Simulation summary

| formula | space group | theory | remark | result |
|---|---|---|---|---|
| Fe5S4 | I4/m | PET-OMat-S (machine-learned potential) | doubtful: it relaxed to a cell whose proportions differ from the given one's by over 8% | volume 13 A^3/atom |
| AgNaSe | P63/mmc | r2SCAN0 | - | calculated band gap Eg 1.6 eV |